{"formula": "platinum nickel sulfide PtNiS4", "sg": "P2/m, #10", "case": "sheet, layer count 1", "xc": "r2SCAN+D3(BJ)", "ΔHf [eV/atom]": -0.3}
{"formula": "Rh-Pd compound RhPd5", "sg": "P4/mmm, #123", "case": "(101) slab, slab thickness = 10.6 Å", "xc": "HSE06", "remark": "doubtful: it includes the strain energy of another functional's geometry", "surface formation energy [J/m²]": 1.7}
{"formula": "titanium indium oxide Ti6In2O", "sg": "P-3m1, #164", "case": "(10-10) slab, slab thickness = 10.2 Å", "xc": "MACE-MPA-0 (machine-learned potential)", "surface formation energy [J/m²]": 1.4}
{"formula": "Ca-Mg-Cu compound CaMg2Cu4", "sg": "I4/mcm, #140", "case": "(101) slab, slab thickness = 11.1 Å", "xc": "HSE06", "remark": "doubtful: it includes the strain energy of another functional's geometry", "surface formation energy [J/m²]": 1.0}